{"formula": "ordered BaZr0.5Ti0.5O3", "sg": "P4/mmm, tetragonal", "xc": "r2SCAN", "lattice parameter a [Å]": 4.120, "c-axis lattice parameter [Å]": 8.170, "density [g/cm3]": 6.104, "average nearest-neighbor distance [Å]": 2.182}
{"formula": "Zr12In2BiPb", "sg": "Fm-3, cubic", "xc": "PBEsol", "remark": "doubtful: the average over energy may be far from the value at the Fermi level itself, and can even change the other way", "density of states within about 0.4 eV of the Fermi energy [states/eV per atom]": 1.202}
{"formula": "NaBrF", "sg": "I4/mmm, tetragonal", "xc": "B1WC", "calculated VBM–CBM gap [eV]": 2.1}
{"formula": "CsPbInBr5Cl", "sg": "P1", "case": "at 3 GPa", "xc": "PBEsol+D3", "electron band mass [m_e]": 0.62}
{"formula": "ordered MgMnS1.5Se0.5", "sg": "C2/m, monoclinic", "xc": "revPBE0", "calculated VBM–CBM gap [eV]": 3.4}
{"formula": "BaZrHf2O7", "sg": "C2, monoclinic", "xc": "r2SCAN", "E_form [eV/atom]": -3.6}
{"formula": "CoOBr", "sg": "Pmmn, orthorhombic", "xc": "BEEF-vdW", "density of states within about 0.2 eV of the Fermi energy [states/eV per atom]": 0.219}
{"formula": "Na2PbMnP2O8", "sg": "P-3m1, trigonal", "xc": "r2SCAN", "net spin moment [μ_B/atom]": 0.4}
{"formula": "Ti2CuAl2", "sg": "I4mm, tetragonal", "xc": "vdW-DF3-opt1", "calculated VBM–CBM gap [eV]": 0.0}
{"formula": "Hf2W2C3", "sg": "C2/m, monoclinic", "xc": "AM05", "calculated VBM–CBM gap [eV]": 0.0}
{"formula": "Co2Ga3", "sg": "P-3m1, trigonal", "xc": "LDA", "E_form [eV/atom]": -0.4}
{"formula": "CaN6", "sg": "Fddd", "case": "-3.6% biaxial strain in the (100) plane", "xc": "LDA", "electron band mass [m_e]": 0.80}